Simulation summary

Within TM, ordered AlAs0.5Sb0.5 [P3m1, #156] is found to have a formation enthalpy of -0.2 eV/atom.

Within DD-RSH-CAM, Al6P5As [Pmm2, #25] (on the lattice of Ga6P5As) is found to have a calculated E_g of 2.1 eV.